Computed values

Q: What does r2SCAN+rVV10 give for the etch step (*C)3SiH + H2O(g) → (*C)3Si(OH) + H2(g) (H2O replacing H) on 4H-SiC(0001), with one H on each top Si atom (0.98 nm² cell) (remark: on the hexagonally stacked one of this polytype's two terraces)?
A: The slab HOMO energy vs. vacuum after reaction, with any gas-phase product removed is -6.02 eV, the position of the slab's lowest empty electronic level after the step and loss of any gaseous product (vacuum level set to zero) is -3.20 eV and the dipole moment change Δμ_z per cell (z pointing out of the surface, after minus before the step, any volatile product removed) is 0.06 e Å.

Q: What does r2SCAN+rVV10 give for the etch step (*Ge)(*GeH)GeF2 + HCl(g) → (*Ge)GeClF2 + *GeH2 (HCl breaking the Ge-Ge chain bond; once the site has reacted with 1 HF) on Ge(110) with a monolayer of H (one on each outermost Ge atom) (1.36 nm² cell) (remark: its k-points omit Γ, so the gap may be too wide)?
A: The slab HOMO energy vs. vacuum before the reaction step is -5.24 eV and the pre-reaction lowest unoccupied energy level of the slab with respect to vacuum is -3.19 eV.